## HfSnO4 in Pmma, -4.5% biaxial (100) strain at constant perpendicular cell length
r2SCAN+D3(BJ)-ATM results
hole conductivity effective mass (directional harmonic mean): 3.655 m₀
strain energy E_s: 79.26 meV per atom
⟨σ_∥⟩ (tension positive): -15.11 GPa

## ordered Ba0.5Sr0.5H2 in P4/mmm
PBEsol results
hole conductivity effective mass (directional harmonic mean): 0.311 m₀
G_H: 21.06 GPa
polycrystalline Young's modulus (Hill): 52.29 GPa
elastic constant C11: 60.95 GPa
elastic constant C12: 17.25 GPa

## ordered Hf0.5Zr0.5O2 in Pmmn, at 3 GPa
PBEsol results
remark: doubtful
hole conductivity effective mass (directional harmonic mean): 1.166 m₀

## BaCa2Ti3O9 in Cmmm, lattice fixed to that of BaSr2Ti3O9
revPBE results
remark: doubtful
hole conductivity effective mass (directional harmonic mean): 1.211 m₀

## HfSiC2 in P63mc, +1.6% biaxial (0001) strain at constant perpendicular cell length
PBE results
remark: doubtful
hole conductivity effective mass (directional harmonic mean): 1.311 m₀

## Cs2LiGaH4F2 in C2/m, -2% [001] uniaxial strain
LDA results
remark: doubtful
hole conductivity effective mass (directional harmonic mean): 0.698 m₀

## BaPbO2 in P4/mmm
WC results
hole conductivity effective mass (directional harmonic mean): 0.194 m₀

## ordered Ge0.3Si0.7 in R3m, +1.6% biaxial (010) strain at constant perpendicular cell length
PBEsol results
remark: doubtful: the gap is so narrow that the bands may be inverted
hole conductivity effective mass (directional harmonic mean): 0.143 m₀